DFT results

simulation model 2 of a non-crystalline SiO₂ layer over non-crystalline InGaZnO₄, In atom (bonded to 4 O at 2.04 to 2.11 Å; 1.4 Å from the defect's centre; at the interface) at an O vacancy with added 2 H (charge +2; 1.1 Å into the amorphous SiO2 from the interface) in a stack by HSE06 ΔSCF (remark: atoms' shifts narrowly missed their lab check; one small model of the interface) => core-level In 3d binding-energy shift (relative to the mean line inside the amorphous InGaZnO4 without the defect) 1.77 eV
beta-Ga₂O₃, point defect Mo_{Ga}, tetrahedral Ga site, charge +1, 2 unpaired electrons, no free-carrier scattering, 1e20 defects/cm³, 300 K, relaxation-time approximation by r2SCAN + T-matrix and Boltzmann transport (remark: this method missed its lab check on dopants that give free carriers; the defect's scattering is probably a little low; leaves out scattering by the defect's spin or reorientation) => phonon frequency (below which 50% of the heat is carried) 2.5 THz, phonon mean free path (below which 50% of the heat is carried) 31 nm